Simulation summary

r²SCAN gives Sr3AsBr3 in Pm-3m a lowest optical-branch frequency at the BZ center (negative for an imaginary mode) of 34.84 1/cm.
PBEsol predicts that CaPbC4N4S4 in C2 has a lowest optical-branch frequency at the BZ center (negative for an imaginary mode) of 42.17 1/cm.
r²SCAN gives In3GaN2As2 in Cm (+1% biaxial strain in the (010) plane) a lowest optical-branch frequency at the BZ center (negative for an imaginary mode) of 50.03 1/cm.
PBEsol predicts that zinc-blende SiGe in F-43m (+0.75% uniaxial strain along [110]) has a lowest optical-branch frequency at the BZ center (negative for an imaginary mode) of 402.8 1/cm, an average κ_L at 300 K of 109.4 W/mK and a κ_l,avg (300 K, no isotope scattering) of 151.4 W/mK.
r²SCAN predicts that LaAuO2 in R-3m (at 4 GPa) has a lowest optical-branch frequency at the BZ center (negative for an imaginary mode) of 83.45 1/cm, an average ε_∞ of 4.860, a n_avg (long-wavelength limit, mean over directions) of 2.204 and a Δn (n_e − n_o) of -0.042.
HSE06 gives cubic IrAg7 in Fm-3m a lowest optical-branch frequency at the BZ center (negative for an imaginary mode) of 75.22 1/cm.
PBEsol predicts that cubic CrTiCoSi in F-43m (in the CrMnCoSi lattice) has a lowest optical-branch frequency at the BZ center (negative for an imaginary mode) of 283.4 1/cm.
r²SCAN predicts that IrBiS in Pca21 has a lowest optical-branch frequency at the BZ center (negative for an imaginary mode) of 86.54 1/cm, an average κ_L at 300 K of 14.62 W/mK and a κ_l,avg (300 K, no isotope scattering) of 14.73 W/mK.
PET-OMAD-S (machine-learned potential) predicts that tetragonal Si3CGe2 in I-4m2 (-1.2% strain applied along the [110] axis) has a lowest optical-branch frequency at the BZ center (negative for an imaginary mode) of 91.47 1/cm.
MACE-MPA-0 (machine-learned potential) gives Ir2NiCoAl4 in Cmmm a lowest optical-branch frequency at the BZ center (negative for an imaginary mode) of 101.6 1/cm.
r²SCAN predicts that cubic Ir2CuPt in Fm-3m has a lowest optical-branch frequency at the BZ center (negative for an imaginary mode) of 60.23 1/cm.
SevenNet-0+D3(BJ) (machine-learned potential) predicts that chalcopyrite-type ZnSnSb2 (-0.75% isotropic strain within the (110) plane) has a lowest optical-branch frequency at the BZ center (negative for an imaginary mode) of 33.04 1/cm.
optB88-vdW predicts that Bi2PS in R-3m has a lowest optical-branch frequency at the BZ center (negative for an imaginary mode) of 56.81 1/cm.
r²SCAN gives orthorhombic La2AlTe in Cmcm a lowest optical-branch frequency at the BZ center (negative for an imaginary mode) of 39.63 1/cm.
r²SCAN predicts that tetragonal GaAl3P2Sb2 in P-4m2 ([001] axis strained by +2%, remaining dimensions unchanged) has a lowest optical-branch frequency at the BZ center (negative for an imaginary mode) of 59.49 1/cm.
HSE06 predicts that cubic Ag4LaY in F-43m has a lowest optical-branch frequency at the BZ center (negative for an imaginary mode) of 61.58 1/cm.